Calculations on a (0 1 0) slab of orthorhombic aluminum trihydride (AlH3) (space group Pnnm, #58) (slab thickness = 11.0 Å) with revPBE+D3(BJ) yield an electron affinity (EA) of 2.89 eV. When AlAs (F-43m) is measured, the electron affinity is 3.5 eV (300 K). Calculations on the zinc-blende aluminium arsenide(1 1 0) surface (space group F-43m, #216) (slab thickness = 8.0 Å) with HSE06@PBE yield an electron affinity (EA) of 3.93 eV.